Q: What does DFT-HSE06 give for the neutral indium self-interstitial in C₂In₃La₉ [#164] (supercell size: 28 atoms, reference: pure elements) (remark: doubtful: it includes the strain energy of another functional's geometry)?
A: The defect formation energy is 1.28 eV.

Task: estimate the DFT-PBEsol result for Al₃As₂GaPSb [#38].
Answer: Vickers hardness (empirical model) 5.787 GPa, isotropic aggregate V_P 5.489 km/s, transverse sound velocity v_t of the polycrystalline aggregate 3.101 km/s and elastic Debye temperature θ_D 358.0 K

Q: What does TASK give for germanium on the nitrogen site in β-CN₂Sr (1-in-16 replacement)?
A: The total magnetization of the cell is 1.001 Bohr magnetons and the largest single-site spin moment (m_max) is 0.336 Bohr magnetons.

Q: What does DFT-r2SCAN give for the (110) surface of Ti6C5 [C2/m] (8.7 Å film)?
A: The DOS near E_F (about ±0.2 eV) is 0.419 states/eV per atom.

Task: estimate the AM05 result for phosphorus on the aluminum site in rhombohedral AlBiO₃ [#161] (1-in-8 replacement) (remark: doubtful: it includes the strain energy of another functional's geometry).
Answer: substitutional energy 5.79 eV

Q: What does DFT-HSE06 give for tin on the aluminum site in beta-Al₂O₅Ti (1-in-12 replacement) (remark: doubtful)?
A: The total magnetization of the cell is 1 Bohr magnetons.

Q: What does PET-OMAD-S (machine-learned potential) give for a (0 1 0)-oriented surface of BaCs₂S₄Sn₂ [#12] (thickness t = 6.2 Å)?
A: The surface energy is 0.35 J m-2.

Q: What does r2SCAN+D3(BJ) give for a (1 1 0)-oriented surface of F₆NaRb₂Ru [#225] (thickness t = 9.0 Å) (remark: doubtful: the reference from which the result counts may be unsound)?
A: The surface energy is 0.49 J m-2.

Task: estimate the HSEsol result for Ta2Nb9 [C2/m].
Answer: calculated band gap 0.00 eV

Task: estimate the DFT-PBEsol result for CaScSe₂ [#166].
Answer: DOS near E_F (about ±0.2 eV) 0.459 states/eV per atom, avg. Fermi velocity v_F 4.913 10⁵ m/s, arithmetic mean of the Voigt and Reuss shear moduli 44.60 GPa, VRH-averaged elastic modulus E 110.2 GPa, elastic constant C11 125.1 GPa and elastic constant C12 33.74 GPa

Task: estimate the DFT-r2SCAN result for O₆SnWZn [#163].
Answer: electron effective mass m* 1.28 m0

Task: estimate the MACE-MPA-0 (machine-learned potential) result for a neutral vacancy on the aluminum sublattice in AlGaPt₂Zr₂ [#187] (supercell size: 36 atoms, reference: pure elements).
Answer: defect formation energy 2.31 eV

Task: estimate the AM05 result for BaHf₂O₆Pb [#44] (remark: doubtful: it includes the strain energy of another functional's geometry).
Answer: formation enthalpy -2.94 eV per atom

Task: estimate the DFT-r2SCAN result for manganese on the chromium site in Al₃CrLa₂ [#194] (1-in-6 replacement).
Answer: unit cell dimension a 5.849 Å, unit-cell edge length c 9.123 Å, doped-site bond distance d_avg, averaged over the 6 nearest neighbours 2.811 Å and change in average atomic volume -0.033 %

Q: What does DFT-PBEsol give for a (1 0 1)-oriented surface of BaFMgP [#129] (thickness t = 7.8 Å)?
A: The ionization potential (IP) is 4.49 eV.

Q: What does DFT-PBEsol give for the neutral barium self-interstitial in AlBBa₂Pd₆ [#12] (30-atom simulation cell)?
A: The DOS near E_F (about ±0.4 eV) is 0.388 states/eV per atom.